Computed values

rhombohedral Hf2Be2C3 [R-3m] by DFT (r2SCAN) → modulus of elasticity in shear 207 GPa, Young modulus 477 GPa
KAlTe2 [I4/mcm] by hybrid DFT (HSE06) → theoretical E_gap 2.44 eV
monoclinic RuIrSb5Te [C2/m] by DFT (r2SCAN) → atomic volume 25.4 Å³ per atom
Hg2CdZnSeS3 [Cm], bands: hse06, direction: fastest, kelvin: 300, field: 100, length: 50, deformation: 2 by ensemble Monte Carlo (on r²SCAN's valleys corrected by HSE06, with an input set by hand) (remark: with an input chosen by hand) → average electron velocity over the first 50 nm at 100 kV/cm 3.51 10⁷ cm/s, electron mobility parallel to the electric field (Monte Carlo) 850 cm²/Vs
monoclinic IrP2 [P2_1/c], temperature: 300 by Boltzmann equation in r²SCAN → mean κ_lat at room temperature obtained by solving the phonon Boltzmann equation with r2SCAN force constants 51.18 W m⁻¹ K⁻¹, lattice contribution to the thermal conductivity along the least conducting axis at room temperature, calculated by solving the BTE with the r²SCAN functional 46.23 W m⁻¹ K⁻¹, ratio of largest to smallest principal lattice thermal conductivity at room temperature from the phonon Boltzmann equation at the r²SCAN level 1.16, r2SCAN average phonon linewidth-to-frequency ratio at room temperature 0.3 %, fraction of the phonon thermal conductivity carried by interband tunneling at room temperature (r2SCAN BTE) 0.19 %
delta-AuSn by DFT (r2SCAN) → volumetric mass density 11.39 g cm⁻³, formation energy with respect to competing phases -33 meV per atom, atomisation energy per atom 3.47 eV per atom, DOS at EF 0.32 per eV per atom; vs experiment: density 11.6 g/cm³ (NiAs type)
tetragonal NiAl9 [P4/mmm] by DFT (r2SCAN) → phonon-limited resistivity at room temperature along the most conductive direction (r2SCAN) 4.38 micro-ohm cm, r2SCAN electrical resistivity anisotropy ratio (max/min) 2.24, phonon-limited resistivity at 77 K from the Ziman formula (r2SCAN) 0.54 micro-ohm cm, phonon-limited temperature coefficient of resistivity α (r2SCAN, 300 K) 0.397 % per K, Drude momentum relaxation time at room temperature calculated with r²SCAN 13.4 fs, unscreened plasma frequency ωp from the r²SCAN functional 8.24 eV
ErNiZnSi2 [I-4m2], (114) surface, no spin by DFT (r2SCAN) → surface energy 1.59 J/m²
rhombohedral LiAlTi2O6 [R3] by r²SCAN with the gap of HSE06, with independent particles → largest principal refractive index in the long-wavelength limit 2.16, E0 (Wemple-DiDomenico model) 8.2 eV
cubic ZrRhAs [F-43m] by TASK → theoretical TASK lowest direct band gap minus fundamental band gap 0.36 eV
HfTa2Nb3Ga2 [Pmm2] by DFT (r2SCAN) → formation energy from the elements -0.18 eV per atom
r-BN [R3m] by at 0 K, r²SCAN+rVV10 → maximum rij^S 4.11 pm/V, highest clamped EO figure of merit n³r 39.2 pm/V, constant-strain n³r normalised by the permittivity along the field for the most favourable direction 6.30 pm/V
tetragonal Sc2CuN [P4/nmm] by DFT (PBEsol) → ρph(300 K) along the most conductive axis 13.99 micro-ohm cm, maximum-to-minimum directional resistivity ratio 17.12, resistivity due to phonon scattering at 77 K, calculated with Ziman's formula 1.68 micro-ohm cm, phonon-limited (1/ρ)(dρ/dT) at room temperature 0.442 % per K, Drude transport lifetime τtr at room temperature 20.5 fs, ħω_p (PBEsol) 3.43 eV
tetragonal CsCuZnTe2 [I-4m2] by hybrid DFT (HSE06) → theoretical smallest direct gap 1.71 eV, volumetric mass density 5.61 g cm⁻³, formation energy with respect to competing phases 3 meV per atom
tetragonal Ti7MnFe16Si8 [I4mm], (112) surface plane by DFT (r2SCAN) → surface energy 2.60 J/m²
monoclinic SrLaTi2O5N [Pc] by DFT (r2SCAN) → magnetic moment per atom 0.00 μ_B/atom